{"formula": "LaRhC2", "sg": "P41", "case": "electrons", "xc": "HSE06+SOC", "900 K Seebeck coefficient when doped to 1e+18 carriers per cubic centimeter [μV K⁻¹]": 41, "900 K Seebeck coefficient when doped to 1e+19 carriers per cubic centimeter [μV K⁻¹]": 29, "900 K Seebeck coefficient when doped to 1e+20 carriers per cubic centimeter [μV K⁻¹]": -84, "900 K Seebeck coefficient when doped to 1e+21 carriers per cubic centimeter [μV K⁻¹]": -143}
{"formula": "BiCa2Sr2SbO", "sg": "I4mm", "case": "free holes", "xc": "r2SCAN+SOC", "remark": "The undoped crystal's own electrons and holes change the coefficient by 10 μV/K or more up to 10¹⁸ per cm³ at 900 K, and the second set's often at heavier doping and lower temperature too. Those values hang on the gap, and on giving electrons and holes the same relaxation time. r2SCAN usually makes a gap too narrow. HSE06 gives these bands a gap of 0.90 eV", "900 K Seebeck coefficient when doped to 1e+18 carriers per cubic centimeter [μV K⁻¹]": 396, "900 K Seebeck coefficient when doped to 1e+19 carriers per cubic centimeter [μV K⁻¹]": 356, "900 K Seebeck coefficient when doped to 1e+20 carriers per cubic centimeter [μV K⁻¹]": 176, "900 K Seebeck coefficient when doped to 1e+21 carriers per cubic centimeter [μV K⁻¹]": 52}
{"formula": "In8As7P", "sg": "F-43m", "case": "n-type carriers", "xc": "HSE06+SOC", "900 K Seebeck coefficient when doped to 1e+18 carriers per cubic centimeter [μV K⁻¹]": -214, "900 K Seebeck coefficient when doped to 1e+19 carriers per cubic centimeter [μV K⁻¹]": -103}
{"formula": "Ag2GeTe2S", "sg": "Cmc2_1", "case": "n-type carriers", "xc": "r2SCAN+SOC", "remark": "The undoped crystal's own electrons and holes change the coefficient by 10 μV/K or more up to 10¹⁹ per cm³ at 600 K and up to 10²⁰ at 900 K, and the second set's often at heavier doping and lower temperature too. Those values hang on the gap, and on giving electrons and holes the same relaxation time. r2SCAN usually makes a gap too narrow. HSE06 gives these bands a gap of 0.62 eV", "900 K Seebeck coefficient when doped to 1e+18 carriers per cubic centimeter [μV K⁻¹]": -61, "900 K Seebeck coefficient when doped to 1e+19 carriers per cubic centimeter [μV K⁻¹]": -106, "900 K Seebeck coefficient when doped to 1e+20 carriers per cubic centimeter [μV K⁻¹]": -197, "900 K Seebeck coefficient when doped to 1e+21 carriers per cubic centimeter [μV K⁻¹]": -99}
{"formula": "TiNb2O7", "sg": "Cm", "case": "holes", "xc": "HSE06+SOC", "remark": "The holes are so heavy that they may hop rather than move in bands, which the calculation assumes", "900 K Seebeck coefficient when doped to 1e+18 carriers per cubic centimeter [μV K⁻¹]": 818, "900 K Seebeck coefficient when doped to 1e+19 carriers per cubic centimeter [μV K⁻¹]": 619, "900 K Seebeck coefficient when doped to 1e+20 carriers per cubic centimeter [μV K⁻¹]": 420, "900 K Seebeck coefficient when doped to 1e+21 carriers per cubic centimeter [μV K⁻¹]": 216}
{"formula": "Ba4ZrTi3O12", "sg": "I4mm", "case": "electrons", "xc": "HSE06+SOC", "900 K Seebeck coefficient when doped to 1e+18 carriers per cubic centimeter [μV K⁻¹]": -686, "900 K Seebeck coefficient when doped to 1e+19 carriers per cubic centimeter [μV K⁻¹]": -488, "900 K Seebeck coefficient when doped to 1e+20 carriers per cubic centimeter [μV K⁻¹]": -297, "900 K Seebeck coefficient when doped to 1e+21 carriers per cubic centimeter [μV K⁻¹]": -146}
{"formula": "rock-salt KBr", "sg": "Fm-3m", "case": "holes", "xc": "HSE06+SOC", "900 K Seebeck coefficient when doped to 1e+18 carriers per cubic centimeter [μV K⁻¹]": 803, "900 K Seebeck coefficient when doped to 1e+19 carriers per cubic centimeter [μV K⁻¹]": 604, "900 K Seebeck coefficient when doped to 1e+20 carriers per cubic centimeter [μV K⁻¹]": 407, "900 K Seebeck coefficient when doped to 1e+21 carriers per cubic centimeter [μV K⁻¹]": 217}
{"formula": "WZnN2", "sg": "P6_3/mmc", "case": "free holes", "xc": "HSE06+SOC", "900 K Seebeck coefficient when doped to 1e+18 carriers per cubic centimeter [μV K⁻¹]": 447, "900 K Seebeck coefficient when doped to 1e+19 carriers per cubic centimeter [μV K⁻¹]": 373, "900 K Seebeck coefficient when doped to 1e+20 carriers per cubic centimeter [μV K⁻¹]": 189}
{"formula": "AuBr", "sg": "P42/ncm", "case": "holes", "xc": "r2SCAN+SOC", "900 K Seebeck coefficient when doped to 1e+18 carriers per cubic centimeter [μV K⁻¹]": 738, "900 K Seebeck coefficient when doped to 1e+19 carriers per cubic centimeter [μV K⁻¹]": 540, "900 K Seebeck coefficient when doped to 1e+20 carriers per cubic centimeter [μV K⁻¹]": 342, "900 K Seebeck coefficient when doped to 1e+21 carriers per cubic centimeter [μV K⁻¹]": 149}
{"formula": "Ba2Ca2BiSbS", "sg": "I4mm", "case": "holes", "xc": "r2SCAN+SOC", "remark": "The undoped crystal's own electrons and holes change the coefficient by 10 μV/K or more up to 10¹⁸ per cm³ at 600 K and up to 10¹⁹ at 900 K, and the second set's often at heavier doping and lower temperature too. Those values hang on the gap, and on giving electrons and holes the same relaxation time. r2SCAN usually makes a gap too narrow. HSE06 gives these bands a gap of 0.56 eV", "900 K Seebeck coefficient when doped to 1e+18 carriers per cubic centimeter [μV K⁻¹]": 23, "900 K Seebeck coefficient when doped to 1e+19 carriers per cubic centimeter [μV K⁻¹]": 275, "900 K Seebeck coefficient when doped to 1e+20 carriers per cubic centimeter [μV K⁻¹]": 183, "900 K Seebeck coefficient when doped to 1e+21 carriers per cubic centimeter [μV K⁻¹]": 57}
{"formula": "SnZnCu2Te2Se2", "sg": "Fmm2", "case": "n-type carriers", "xc": "HSE06+SOC", "900 K Seebeck coefficient when doped to 1e+18 carriers per cubic centimeter [μV K⁻¹]": -68, "900 K Seebeck coefficient when doped to 1e+19 carriers per cubic centimeter [μV K⁻¹]": -157, "900 K Seebeck coefficient when doped to 1e+20 carriers per cubic centimeter [μV K⁻¹]": -123}
{"formula": "AgPSe3F6", "sg": "C2/m", "case": "electrons", "xc": "HSE06+SOC", "900 K Seebeck coefficient when doped to 1e+18 carriers per cubic centimeter [μV K⁻¹]": -737, "900 K Seebeck coefficient when doped to 1e+19 carriers per cubic centimeter [μV K⁻¹]": -538, "900 K Seebeck coefficient when doped to 1e+20 carriers per cubic centimeter [μV K⁻¹]": -341, "900 K Seebeck coefficient when doped to 1e+21 carriers per cubic centimeter [μV K⁻¹]": -154}